## GeSe, sheet, +2% uniaxial strain in its plane, at right angles to a shortest lattice vector, other dimensions held
DFT (PBEsol) results
calculated Eg (direct): 0.962 eV

## NbCo2NiSi2 in Pmn21, on the lattice of VCo2NiSi2
RPBE results
DOS within ~0.4 eV of EF: 0.698 states/eV per atom